First-principles data

- Pt3AgCu2Al2 intermetallic (Pmmm, No. 47), substitutional palladium impurity at the copper site (PdCu), substitution level 1/8: r²SCAN+SOC density of states within about 0.4 eV of the Fermi energy 0.235 states/eV per atom
- Al8C3N4 (R-3m, No. 166), substitutional lithium impurity at the aluminum site (LiAl) (next to 1 C and 3 N), substitution level 1/24: DFT (PBEsol) density of states within about 0.4 eV of the Fermi energy 0.147 states/eV per atom
- TaPt2Ni (Pmmn), (100) surface, 8.8 Å film: HSEsol+SOC (remark: doubtful: it includes the strain energy of another functional's geometry) γ_surf 2.48 J/m²
- La9In3N2 (P-3m1), S substituting for N, 1 in 4: DFT (r2SCAN) (remark: doubtful) substitutional energy -0.36 eV